{"compound": "aluminum nitride (AlN)", "system": "B_Al–Y_Al pair, charge +1, spin 1/2, about Cs symmetry, nucleus: Al with 4 N at 1.87 to 1.94 Å, 1.94 Å from the atom with the most spin", "method": "DD-PBE0 on HSE06 geometries", "remark": "the isotropic part lacks core polarization", "isotropic ²⁷Al HFCC [MHz]": -22.7, "b(²⁷Al) = (A∥ − A_iso)/2 [MHz]": 0.90}
{"compound": "corundum (aluminium oxide)", "system": "La_Al–Zn_Al pair, charge 0, spin 1/2, about C1 symmetry, nucleus: Al with 6 O at 1.85 to 1.98 Å, 1.85 Å from the atom with the most spin", "method": "HSE06", "remark": "the isotropic part lacks core polarization", "isotropic ²⁷Al HFCC [MHz]": -14.5, "b(²⁷Al) = (A∥ − A_iso)/2 [MHz]": 0.79}